Simulation summary

DFT (PBEsol) run on Cs2RbFeF6 in I4/m, spin polarization neglected finished: lattice parameter a = 6.367 Å, unit-cell edge length c = 9.003 Å, calculated density = 4.742 g cm⁻³, average nearest-neighbor distance = 2.209 Å
DFT (r2SCAN) run on Hf6Zn7 in R-3m finished: bulk modulus K = 118 GPa
MACE-MPA-0 (machine-learned potential) run on Na2CuSbS4 in Amm2 (remark: doubtful: it relaxed to a cell whose proportions differ from the given one's by over 8%) finished: average volume per atom = 25.6 Å³/atom
r2SCAN+D3(BJ) run on HfTiVTe6 in P3m1, -0.8% biaxial strain in the (0001) plane finished: average volume per atom = 27.4 Å³/atom
DFT (r2SCAN) run on Sr2Ni2As2N in C2/m finished: average volume per atom = 18.9 Å³/atom
DFT (r2SCAN) run on C2H7N3S2 in P-1 finished: electron band mass = 1.65 m0
DFT-LDA run on RhCoRu2Ni2 in Cm, under 4 GPa pressure finished: magnetic moment = 0.24 μB/atom
BEEF-vdW run on Al6PSb5 in Pmmm, at 3 GPa finished: average volume per atom = 20.4 Å³/atom